Task: estimate the PBEsol result for delta-tungsten mononitride.
Answer: volumetric mass density 16.27 g cm⁻³, average nearest-neighbor distance ⟨d_NN⟩ 2.185 Å, a 2.843 Å, c lattice constant 2.886 Å and minimum distance from W to any other atom 2.185 Å
When it is measured, the density is 15940 kg/m³ (hexagonal) and a = 2.893, c = 2.826 Å (simple hexagonal, 298 K).

Task: estimate the WC result for NiLuF5 (#15).
Answer: net magnetic moment μ 0.29 Bohr magnetons per atom

Q: What does r2SCAN give for Ge2Sb2Se5 (#8) (+0.5% [100] uniaxial strain) (remark: doubtful: the cells may differ in a second way, such as a distortion that only some of them made, so their differences needn't come from the stated change)?
A: The c lattice constant is 9.060 Å, the volumetric mass density is 5.454 g cm⁻³, the average nearest-neighbor distance ⟨d_NN⟩ is 2.611 Å, the min. Sb–1NN distance is 2.622 Å, the maximum first-shell bond length around antimony is 3.127 Å and the ⟨ε_⊥⟩ is -0.521 %.

Q: What does r2SCAN give for BiMgKBr6 (#149) (pressurized to 3 GPa)?
A: The atomic volume is 30.8 Å3/atom.

Q: What does r2SCAN-L give for AsAl4B3N8 (#156)?
A: The electron effective mass is 0.79 m0.

Q: What does PBEsol give for ZnCo2Mn (#225)?
A: The computed VBM–CBM gap is 0.00 eV.

Q: What does HSE06 give for anticotunnite dimagnesium silicide (uniaxially strained by +1.6% along [001], zero transverse strain)?
A: The computed VBM–CBM gap is 0.00 eV.
As measured, unstrained Mg2Si (cubic, Fm-3m) has a band gap of 0.77 eV.

Task: estimate the GW (G₀W₀@HSE06) result for SnCdNa2Cl6 (#146).
Answer: computed VBM–CBM gap 4.93 eV

Task: estimate the r2SCAN result for In3Sr7O2 (#65) (+2% [100] uniaxial strain).
Answer: D(E) averaged from about 0.4 eV below to about 0.4 eV above E_F 0.423 states/eV per atom, energy difference ΔE with respect to the unstrained lattice 1.739 meV/atom and uniaxial stress (tension positive) 1.005 GPa

Q: What does rSCAN give for MgCoIrSn (F-43m)?
A: The D(E) averaged from about 0.2 eV below to about 0.2 eV above E_F is 0.440 states/eV per atom, the Fermi-surface average of v_F is 5.929 10⁵ m/s, the spin polarization around the Fermi energy is -1.33 % and the largest local magnetic moment (spin contribution) is 1.335 μB.

Task: estimate the r2SCAN result for In4AlSb4As (I-4m2) (remark: doubtful: the gap is so narrow that the bands may be inverted).
Answer: electron effective mass 0.02 m0

Task: estimate the SevenNet-l3i5+D3(BJ) (machine-learned potential) result for ordered InSb0.5As0.5 (#115).
Answer: atomic volume 31.7 Å3/atom

Task: estimate the HSE06 result for Ag3AsS4 (Pmn21) (+2% biaxial strain in the (100) plane, other dimensions held).
Answer: computed VBM–CBM gap 1.63 eV

Q: What does r2SCAN give for Cu4Pd8Sc3Y (#71)?
A: The D(E) averaged from about 0.4 eV below to about 0.4 eV above E_F is 0.305 states/eV per atom.

Task: estimate the PET-OMat-S (machine-learned potential) result for Ca2YFe3O8 (P4/mmm) (remark: without LO-TO splitting).
Answer: top zone-centre optical mode 689 cm-1

Q: What does r2SCAN give for PtPd3Ni2Si3 (Amm2) (+1.5% biaxial strain in the (001) plane)?
A: The D(E) averaged from about 0.2 eV below to about 0.2 eV above E_F is 0.239 states/eV per atom, the energy difference ΔE with respect to the unstrained lattice is 3.849 meV/atom and the mean in-plane stress (negative in compression) is 3.191 GPa.